First-principles data

Task: estimate the r2SCAN meta-GGA result for the (001) facet of orthorhombic Ba1 O4 Sm2 [Pnma, #62] (remark: 4f levels left out).
Answer: IP 4.84 eV

Q: What does r2SCAN+rVV10 give for the (110) facet of orthorhombic Se4 Sn1 Sr2 [Ama2, #40]?
A: The IP is 6.23 eV.